DFT results

| Compound | Functional | log10 k<sub>fwd</sub> (s⁻¹) at 200 °C | log10 k<sub>fwd</sub> (s⁻¹) at 300 °C | log10 k<sub>fwd</sub> (s⁻¹) at 400 °C | log10(k<sub>rev</sub>/s⁻¹) at 300 °C |
|---|---|---|---|---|---|
| reaction cyclo[C(C(C)(CH2))CHCC(C)CHCH]* → CH2C(C)C(CHC)CHCHCC* on Ru(10-11) | harmonic transition-state theory on RPBE//rev-vdW-DF2 | 8.6 | 9.4 | 10.0 | 3.8 |